compound, symmetry, method, remark, net magnetic moment μ [μB/atom]
NaV2Mo2O8(AsO4), P-1, r2SCAN+rVV10, -, 0.00
Ac4BrO8SbSi2, P2_1/m, r2SCAN+rVV10, -, 0.00
TaV2O6, P1, r2SCAN+U, -, 0.00
AlOsSb, Cmce, r2SCAN+rVV10, -, 0.00
Ba4HfO6, R-3c, PBEsol, -, 0.00
germanium selenide, Pca2_1, r2SCAN+D4, -, 0.00
CsScTeSe, C2/c, r2SCAN+rVV10, -, 0.00
Ti4Co4SnSb3H, Cm, r2SCAN, -, 0.00
Pr7O8Te2, R-3m, r2SCAN+D4, 4f moments left out; the magnetic order is undecided, 0.01
Mg23Mo8O48Os, R3, HSE06, -, 0.00
Nb6O25Sr10, P-6, r2SCAN+rVV10, -, 0.00
Pb31TeSe32, Cm, HSEsol, -, 0.00
Ag3HgO12Ru4, R3m, r2SCAN, -, 0.25
Sc2OsSi2, Pbam, r2SCAN, -, 0.00
Al4Ge3Si4W6, I4/mmm, r2SCAN, -, 0.00
C6Co21Si2, Fm-3m, PBEsol, -, 0.55
Ba3Ga2WO9, P-3m1, r2SCAN, -, 0.00
AcRaS2, R-3m, r2SCAN, -, 0.00
BiIO3Te, P2_1/c, r2SCAN+D4, -, 0.00
GaNY3, Pm-3m, r2SCAN+rVV10, -, 0.00
GaKMg15Te32Zn15, P1, HSEsol, -, 0.00
Cu2Ti5O11, P-1, r2SCAN, -, 0.00
Hf5P10U4, P-1, r2SCAN, -, 0.00
AlAuBe, F-43m, r2SCAN, -, 0.00